Simulation summary

At the HSE06 on r2SCAN geometries level, an O atom (bonded to 2 In and 2 Zn; 2.84 Å from the defect) at an O vacancy holding two H (charge +2; as one H on metal and a hydroxyl; the missing O was bonded to 4 In; nearest metals In at 2.2 Å, In at 2.2 Å, In at 2.5 Å, Zn at 3.0 Å and In at 3.1 Å) in amorphous oxide with a metal composition of In:Ga:Zn = 2:1:3 (remark: such values missed their lab check; a learned potential made the glass; includes a lasting rearrangement of the glass) shows a NQCC C_Q for ¹⁷O of 1.97 MHz. According to HSE06 on r2SCAN geometries, an O atom (bonded to 1 In and 3 Zn; 3.81 Å from the defect) at interstitial H (charge -1; as H on metal; nearest metals Zn at 1.9 Å, In at 1.9 Å, Zn at 2.2 Å, Zn at 2.5 Å and Zn at 3.2 Å) in amorphous In-Ga-Zn oxide (In:Ga:Zn = 1:1:4) (remark: such values missed their lab check; a learned potential made the glass; usually not the lowest form at this charge; includes a lasting rearrangement of the glass) has a NQCC C_Q for ¹⁷O of -2.47 MHz. At the HSE06 on r2SCAN geometries level, an O atom (bonded to 1 In and 2 Ga at 1.83 to 2.12 Å) in amorphous In-Ga-Zn oxide (In:Ga:Zn = 1:4:1) (defect-free, quenched sample 3) (remark: such values missed their lab check; a learned potential made the glass) shows a NQCC C_Q for ¹⁷O of 5.91 MHz. At the DFT-r2SCAN level, an O atom (bonded to 3 In at 2.05 to 2.12 Å) in amorphous oxide with a metal composition of In:Ga:Zn = 10:1:1 (quenched, defect-free, sample ID 7) (remark: such values missed their lab check; a learned potential made the glass) shows a NQCC C_Q for ¹⁷O of -5.06 MHz and an EFG asymmetry parameter η of 0.85. According to HSE06 on r2SCAN geometries, an O atom (bonded to 4 In; 2.47 Å from the defect) at interstitial H (charge +1; as a hydroxyl; nearest metals Zn at 2.2 Å, In at 2.6 Å, In at 2.7 Å, In at 2.7 Å and In at 2.9 Å) in amorphous indium zinc oxide with an atomic In:Zn ratio of 1:1 (remark: such values missed their lab check; a learned potential made the glass) has a NQCC C_Q for ¹⁷O of -1.53 MHz. According to LAK on r2SCAN geometries, an O atom (bonded to 1 In and 2 Ga; 3.63 Å from the defect) at an O vacancy (charge 0; the missing O was bonded to 3 In and 1 Ga; nearest metals In at 1.7 Å, Ga at 2.1 Å, In at 2.3 Å, In at 2.4 Å and Ga at 3.0 Å) in amorphous indium gallium oxide with an atomic In:Ga ratio of 1:2 (remark: such values missed their lab check; a learned potential made the glass) has a NQCC C_Q for ¹⁷O of 4.06 MHz. According to HSE06 on r2SCAN geometries, an O atom (bonded to 4 Zn; 3.93 Å from the defect) at interstitial H (charge -1; as a hydroxyl; nearest metals Zn at 2.4 Å, Zn at 2.4 Å, Zn at 2.6 Å, Zn at 2.8 Å and In at 2.9 Å) in amorphous indium zinc oxide with an atomic In:Zn ratio of 1:5 (remark: such values missed their lab check; a learned potential made the glass; it may ionize in a larger cell; metals trap two of the electrons, and in HSE06 such forms are almost never as stable as charge +1) has a NQCC C_Q for ¹⁷O of 5.35 MHz. According to DFT-r2SCAN, an O atom (bonded to 3 Ga at 1.90 to 2.00 Å) in amorphous indium gallium oxide with an atomic In:Ga ratio of 1:5 (quenched, defect-free, sample ID 4) (remark: such values missed their lab check; a learned potential made the glass) has a NQCC C_Q for ¹⁷O of 3.53 MHz and an EFG asymmetry parameter η of 0.04. At the HSE06 on r2SCAN geometries level, an O atom (bonded to 3 In at 2.02 to 2.16 Å) in amorphous In-Zn oxide (In:Zn = 5:1) (defect-free, quenched sample 7) (remark: such values missed their lab check; a learned potential made the glass) shows a NQCC C_Q for ¹⁷O of 5.42 MHz. According to DFT-r2SCAN, an O atom (bonded to 3 In and 1 Zn; 2.68 Å from the defect) (the higher in coupling of 2 such) at an O vacancy holding two H (charge 0; as two H on metals; the missing O was bonded to 4 In; nearest metals In at 1.9 Å, In at 2.1 Å, In at 2.4 Å, In at 2.6 Å and In at 3.4 Å) in amorphous indium zinc oxide with an atomic In:Zn ratio of 2:1 (remark: such values missed their lab check; a learned potential made the glass) has a NQCC C_Q for ¹⁷O of 4.71 MHz and an EFG asymmetry parameter η of 0.33. At the DFT-r2SCAN level, an O atom (bonded to 1 Ga and 2 Zn; 3.54 Å from the defect) at an O vacancy (charge 0; the missing O was bonded to 2 Ga and 1 Zn; nearest metals Ga at 1.5 Å, Ga at 1.6 Å, Zn at 2.4 Å, Ga at 3.3 Å and Zn at 3.5 Å) in amorphous oxide with a metal composition of In:Ga:Zn = 1:3:6 (remark: such values missed their lab check; a learned potential made the glass) shows a NQCC C_Q for ¹⁷O of 4.48 MHz and an EFG asymmetry parameter η of 0.15. According to LAK on r2SCAN geometries, an O atom (bonded to 2 In and 2 Ga; 2.32 Å from the defect) at an O vacancy (charge +2; the missing O was bonded to 3 In; nearest metals In at 2.3 Å, In at 2.6 Å, Ga at 2.9 Å, In at 3.3 Å and Ga at 3.4 Å) in amorphous indium gallium oxide with an atomic In:Ga ratio of 2:1 (remark: such values missed their lab check; a learned potential made the glass) has a NQCC C_Q for ¹⁷O of 2.81 MHz. At the HSE06 on r2SCAN geometries level, an O atom (bonded to 1 In, 1 Ga and 2 Zn at 1.86 to 2.43 Å) in amorphous oxide with a metal composition of In:Ga:Zn = 1:1:2 (quenched, defect-free, sample ID 8) (remark: such values missed their lab check; a learned potential made the glass) shows a NQCC C_Q for ¹⁷O of 3.10 MHz. According to HSE06 on r2SCAN geometries, an O atom (bonded to 4 In; 2.90 Å from the defect) at an O vacancy holding one H (charge -1; as H on metal; the missing O was bonded to 4 In; nearest metals In at 1.6 Å, In at 2.0 Å, In at 2.3 Å, In at 2.7 Å and In at 3.8 Å) in amorphous oxide with a metal composition of In:Ga:Zn = 4:1:1 (remark: such values missed their lab check; a learned potential made the glass; it may ionize in a larger cell; metals trap two of the electrons, and in HSE06 such forms are almost never as stable as charge +1) has a NQCC C_Q for ¹⁷O of -2.90 MHz. According to HSE06 on r2SCAN geometries, an O atom (bonded to 1 In, 1 Ga and 1 Zn; to 2 In, 1 Ga and 1 Zn without the defect; 3.61 Å from the defect) at an O vacancy (charge +2; the missing O was bonded to 2 In and 1 Zn; nearest metals Zn at 2.2 Å, In at 2.3 Å, In at 2.4 Å, Zn at 2.7 Å and In at 3.0 Å) in amorphous oxide with a metal composition of In:Ga:Zn = 3:1:2 (remark: such values missed their lab check; a learned potential made the glass; includes a lasting rearrangement of the glass) has a NQCC C_Q for ¹⁷O of 5.73 MHz. At the HSE06 on r2SCAN geometries level, an O atom (bonded to 1 In and 2 Ga; 3.57 Å from the defect) at an O vacancy holding one H (charge -1; as H on metal; the missing O was bonded to 1 In, 1 Ga and 1 Zn; nearest metals In at 1.6 Å, Zn at 1.9 Å, Ga at 2.1 Å, Ga at 3.1 Å and Ga at 3.3 Å) in amorphous oxide with a metal composition of In:Ga:Zn = 1:2:1 (remark: such values missed their lab check; a learned potential made the glass; it may ionize in a larger cell; metals trap two of the electrons, and in HSE06 such forms are almost never as stable as charge +1; includes a lasting rearrangement of the glass) shows a NQCC C_Q for ¹⁷O of 5.21 MHz.